Compound & System & Method & Remark & Result \\
\hline
near-interface N vacancy in SiO$_{2}$/Si$_{3}$N$_{4}$ & distance to interface 1 = 4.6 Å, in a-Si$_{3}$N$_{4}$, Si coordination number 3 & TASK & one site in one model; the same calculation in HSE06 missed its lab check & disproportionation energy U_eff for 2 D^q → D^(q+1) + D^(q−1), q = -1 -0.11 eV \\
C dangling bond with three Si back bonds near the interface of SiO$_{2}$ on 4H-SiC{0001} polar faces & d = 1.0 Å into 4H-SiC, interface 2: SiO$_{2}$/C-face 4H-SiC(000-1) & TASK & one site in one model; the same calculation in HSE06 failed its lab check & disproportionation energy U_eff for 2 D^q → D^(q+1) + D^(q−1), q = 0 1.68 eV \\
N on O's site in amorphous InGaZnO4 & at an O site originally bonded to Ga at 1.84 Å, Ga at 1.88 Å, Zn at 2.03 Å & r2SCAN meta-GGA & a learned potential made the glass; not checked against measurements, and a related check on crystals missed; a single hole may be bound too weakly; one site in one model & effective correlation energy U 0.18 eV \\
missing O atom near the interface of an Al$_{2}$O$_{3}$ film on GaN(0001) & depth 1.7 Å in a-Al$_{2}$O$_{3}$ from interface 2 with the N face (000-1) of GaN, site with 3 Al neighbours & HISS & one site in one model; the defect moves or rebonds away from this site; a lower structure may be missing; the same calculation in HSE06 missed its lab check & disproportionation energy U_eff for 2 D^q → D^(q+1) + D^(q−1), q = +1 -0.80 eV \\
N on O's site in amorphous In-Ga-Zn oxide (In:Ga:Zn = 2:2:1) & at an O site originally bonded to In at 2.10 Å, In at 2.11 Å, In at 2.16 Å, In at 2.65 Å & r2SCAN meta-GGA & a learned potential made the glass; not checked against measurements, and a related check on crystals missed; a single hole may be bound too weakly; one site in one model & effective correlation energy U -0.13 eV \\
Si monovacancy near the SiO$_{2}$/Si(001) interface (model 3) & 4.8 Å into the Si from interface 2, at a site bonded to 4 Si & HSE06 hybrid DFT & one site in one model; a nearby site is lower; a lower state of another sort isn't counted; the defect moves or rebonds away from this site; the carrier is trapped on other atoms nearby; not converged with the cell's size; this method missed its lab check & disproportionation energy U_eff for 2 D^q → D^(q+1) + D^(q−1), q = -1 0.80 eV \\
N on O's site in amorphous In-Zn oxide (In:Zn = 1:2) & at an O site originally bonded to Zn at 1.96 Å, In at 2.22 Å, In at 2.23 Å, In at 2.26 Å & HSE06 (relaxed in HSE06) & a learned potential made the glass; not checked against measurements, and a related check on crystals missed; one site in one model & effective correlation energy U -0.05 eV \\
an O vacancy near the interface of amorphous Al2O3 on β-Ga2O3(-201) & 3.1 Å into the β-Ga2O3 from interface 2, at a site bonded to 3 Ga & HSE06 hybrid DFT & one site in one model; this method missed its lab check & disproportionation energy U_eff for 2 D^q → D^(q+1) + D^(q−1), q = +1 -0.50 eV \\
interstitial O in amorphous In-Ga-Zn oxide (In:Ga:Zn = 1:1:4) & mean over sites & HSE06 (relaxed in HSE06) & a learned potential made the glass; not checked against measurements, and a related check on crystals missed & effective correlation energy U -0.71 eV \\
interstitial H near the interface of Si$_{3}$N$_{4}$ with GaN of either polarity & interface 2: Si$_{3}$N$_{4}$ on N-face GaN(000-1), distance into amorphous Si$_{3}$N$_{4}$: 2.5 Å, coordination at charge +1: 1 N, at charge -1: 1 Si & HSE06 hybrid DFT & one site in one model; the H stays a proton, with its electrons on the stack's own atoms; its depth differs with its charge; this method missed its lab check & disproportionation energy U_eff for 2 D^q → D^(q+1) + D^(q−1), q = 0 -1.62 eV \\
interstitial molecular O$_{2}$ in amorphous In-Ga-Zn-O with In:Ga:Zn of 3:2:1 & in the configuration beside a void that for defect charge 0 is triplet-state O$_{2}$, one oxygen atom having a 2.50 Å bond to indium and the other no bond to a metal & HSE06 hybrid DFT & a learned potential made the glass; not checked against measurements, and a related check on crystals missed; one site in one model & effective correlation energy U 0.67 eV \\
interstitial O$_{2}$ molecule in a-GaZnO with Ga:Zn = 1:2 & at the edge of a void, where it stays an S = 1 O$_{2}$ molecule at net charge 0, neither O attached to a metal atom & DD-PBE0 & a learned potential made the glass; not checked against measurements, and a related check on crystals missed; one site in one model; includes a lasting rearrangement of the glass & effective correlation energy U -0.29 eV \\
near-interface Si dangling bond with three Si back-bonds at HfSiO$_{4}$/Si(001) & 0.7 Å inside the Si from interface 1, where its top (001) surface meets HfSiO$_{4}$ & TASK & one site in one model; the same calculation in HSE06 failed its lab check & disproportionation energy U_eff for 2 D^q → D^(q+1) + D^(q−1), q = 0 0.93 eV \\
self-trapped holes (a peroxide at charge +2) in amorphous In-Ga oxide (In:Ga = 1:1) & on atoms within a few Å of an O site at the top of the valence band, originally bonded to In at 2.04 Å, In at 2.10 Å, In at 2.11 Å & DD-PBE0 & a learned potential made the glass; not checked against measurements, and a related check on crystals missed; a single hole may be bound too weakly; one site in one model & effective correlation energy U -0.19 eV \\
interstitial H near the interface of HfO2 on In-terminated InP(001) & 0.1 Å into the amorphous HfO2 from interface 2, the lower cation-terminated (001) face of InP against HfO2, bonded to 1 O at charge +1, bonded to 1 O at charge -1 & r2SCAN meta-GGA & one site in one model; includes a wider rearrangement of the stack; the H stays a proton, with its electrons on the stack's own atoms; the same calculation in HSE06 missed its lab check & disproportionation energy U_eff for 2 D^q → D^(q+1) + D^(q−1), q = 0 -0.68 eV \\
oxygen interstitial (O_i) in a-In-Ga-Zn-O with In:Ga:Zn = 3:1:2 & site geometry at q = 0: peroxide, O(1)–In 2.12, 2.20 Å, O(2)–Zn 2.03 Å, O(2)–In 2.19, 2.27 Å & DD-PBE0 & a learned potential made the glass; not checked against measurements, and a related check on crystals missed; a single hole may be bound too weakly; one site in one model & effective correlation energy U -0.17 eV \\
an interstitial O2 molecule in amorphous In-Zn oxide (In:Zn = 1:1) & mean over sites beside voids & r2SCAN meta-GGA & a learned potential made the glass; not checked against measurements, and a related check on crystals missed; the sites that gave a value needn't be typical & effective correlation energy U 0.24 eV \\
V_As near the interface of Al$_{2}$O$_{3}$ with cation-terminated In$_{0.5}$Ga$_{0.5}$As(001) & Al$_{2}$O$_{3}$ on the lower cation-terminated (001) side of In$_{0.5}$Ga$_{0.5}$As, interface 2, site 4.8 Å into the In$_{0.5}$Ga$_{0.5}$As with a coordination shell of 2 Ga and 2 In & HISS & one site in one model; the same calculation in HSE06 missed its lab check & disproportionation energy U_eff for 2 D^q → D^(q+1) + D^(q−1), q = +2 -0.62 eV \\
Si$_{2}$N$_{2}$O/Si(001) interface with a nearby nitrogen vacancy & distance to interface 2 = 2.6 Å, in a-Si$_{2}$N$_{2}$O, Si coordination number 3 & TASK & one site in one model; the defect moves or rebonds away from this site; a lower state of another sort isn't counted; the same calculation in HSE06 missed its lab check & disproportionation energy U_eff for 2 D^q → D^(q+1) + D^(q−1), q = 0 0.70 eV \\
hydrogen interstitial near the heterointerface of an amorphous HfO$_{2}$ film on amorphous InGa$_{3}$Zn$_{2}$O$_{8}$ & 6.0 Å inside a-HfO$_{2}$ from interface 2, coordinated by 1 O (q = +1) or 2 Hf (q = -1) & HSE06 hybrid DFT & one site in one model; not converged with the cell's size; this method missed its lab check & disproportionation energy U_eff for 2 D^q → D^(q+1) + D^(q−1), q = 0 -3.88 eV \\
interstitial O in amorphous Ga-Zn-O with an Ga/Zn atomic ratio of 5/1 & where at net charge 0 the defect is a peroxide dumbbell, its two O ends bound to Ga at 1.94/2.03 Å and 1.91/2.08 Å respectively & HISS & a learned potential made the glass; not checked against measurements, and a related check on crystals missed; a single hole may be bound too weakly; one site in one model; a lower form of another sort isn't counted & effective correlation energy U -1.16 eV \\
oxygen interstitial (O_i) in a-In-Ga-Zn-O with In:Ga:Zn = 5:1:6 & at a site where it rests at charge 0 as a peroxide ion, with O bonded to In at 2.17 Å, Zn at 2.21 Å, In at 2.55 Å, and O bonded to In at 2.13 Å, In at 2.38 Å, In at 2.41 Å & HISS & a learned potential made the glass; not checked against measurements, and a related check on crystals missed; a single hole may be bound too weakly; one site in one model & effective correlation energy U -1.12 eV \\
self-trapped holes (peroxide, charge state +2) in amorphous Ga-Zn-O (Ga:Zn = 1:1) & within a few Å of a VBM O site, initial bonds: O–Zn 1.89 Å, O–Zn 1.90 Å, O–Zn 1.91 Å & HSE06 (relaxed in HSE06) & a learned potential made the glass; not checked against measurements, and a related check on crystals missed; one site in one model; a lower form of another sort isn't counted & effective correlation energy U -0.12 eV \\
H at an interstitial site near the interface between HfO$_{2}$/SiO$_{2}$ and strained Si$_{0.75}$Ge$_{0.25}$(001) (in-plane lattice parameter of Si) & 6.6 Å inside Si$_{0.75}$Ge$_{0.25}$ from interface 4, where its bottom (001) surface meets SiO$_{2}$, bonds to 2 Si in charge state +1 and to 1 Si in charge state -1 & TASK & one site in one model; the same calculation in HSE06 missed its lab check & disproportionation energy U_eff for 2 D^q → D^(q+1) + D^(q−1), q = 0 -0.16 eV \\
one N atom replacing one O atom in amorphous In-Ga-Zn oxide (In:Ga:Zn atomic ratio 4:1:1) & original O-site coordination: 1 Ga + 3 In at 1.98, 2.11, 2.23 and 2.43 Å, respectively & DD-PBE0 & a learned potential made the glass; not checked against measurements, and a related check on crystals missed; a single hole may be bound too weakly; one site in one model & effective correlation energy U -0.13 eV \\
an interstitial O2 molecule in amorphous In-Ga-Zn oxide (In:Ga:Zn = 10:1:1) & at a site beside a void where it rests at charge 0 as a triplet O2 molecule, with O bonded to Zn at 2.32 Å, and O bonded to no metal & HISS & a learned potential made the glass; not checked against measurements, and a related check on crystals missed; one site in one model & effective correlation energy U 0.30 eV \\
Ti_Hf point defect close to the interface of amorphous HfO$_{2}$ on amorphous SiO$_{2}$ & distance to interface 2 = 0.4 Å, in a-HfO$_{2}$, O coordination number 7 & HISS & one site in one model; not converged with the cell's size; the same calculation in HSE06 missed its lab check & disproportionation energy U_eff for 2 D^q → D^(q+1) + D^(q−1), q = -1 1.79 eV \\
hydrogen interstitial near the heterointerface of an amorphous Al$_{2}$O$_{3}$ film on amorphous InGaZn$_{4}$O$_{7}$ & 1.7 Å inside a-InGaZn$_{4}$O$_{7}$ from interface 2, coordinated by 1 O (q = +1) or 2 Zn (q = -1) & HISS & one site in one model; its depth differs with its charge; the same calculation in HSE06 missed its lab check & disproportionation energy U_eff for 2 D^q → D^(q+1) + D^(q−1), q = 0 -3.96 eV \\
oxygen interstitial (O_i) in a-In-Ga-Zn-O with In:Ga:Zn = 1:3:6 & at a site where it rests at charge 0 as a peroxide ion, with O bonded to Ga at 1.94 Å, Ga at 1.97 Å, Zn at 2.35 Å, and O bonded to Zn at 2.06 Å, Zn at 2.32 Å, Zn at 2.49 Å & HISS & a learned potential made the glass; not checked against measurements, and a related check on crystals missed; a single hole may be bound too weakly; one site in one model; a lower form of another sort isn't counted & effective correlation energy U -0.72 eV \\
Zn_Hf point defect close to the interface of amorphous HfO$_{2}$ on amorphous InGaZn$_{4}$O$_{7}$ & distance to interface 1 = 1.0 Å, in a-HfO$_{2}$, O coordination number 5 & HSE06 hybrid DFT & one site in one model; this method missed its lab check & disproportionation energy U_eff for 2 D^q → D^(q+1) + D^(q−1), q = +1 -0.26 eV; disproportionation energy U_eff for 2 D^q → D^(q+1) + D^(q−1), q = 0 0.69 eV; disproportionation energy U_eff for 2 D^q → D^(q+1) + D^(q−1), q = -1 -0.44 eV \\
substitutional N at the O site in amorphous Ga$_{2}$O$_{3}$ & O site originally coordinated by three Ga atoms at 1.82, 1.91 and 1.95 Å & HISS & a learned potential made the glass; not checked against measurements, and a related check on crystals missed; a single hole may be bound too weakly; one site in one model & effective correlation energy U 0.51 eV \\
interstitial O$_{2}$ molecule in a-InGaO with In:Ga = 1:2 & at the edge of a void, where it stays an S = 1 O$_{2}$ molecule at net charge 0, neither O attached to a metal atom & DD-PBE0 & a learned potential made the glass; not checked against measurements, and a related check on crystals missed; one site in one model; includes a lasting rearrangement of the glass & effective correlation energy U 0.24 eV \\